Computed values

bismuth antimonate (I41/a, #88)
functional: DFT-HSE06
calculated Eg (direct): 3.855 eV

cadmium silicon diphosphide (Pna21, #33), on the lattice of ZnSiP2
functional: PET-MAD-S 1.6 (machine-learned potential)
remark: without LO-TO splitting
maximum zone-center phonon frequency (no LO-TO splitting): 574 cm-1

barium trisulfide (Aea2, #41)
functional: DFT-r2SCAN
first-shell Ba bond distance (max.): 3.553 Å

AlGa2Ti (I-4m2, #119), on the lattice of ZrGa2Al
functional: SCAN+rVV10
calculated band-gap energy: 0.00 eV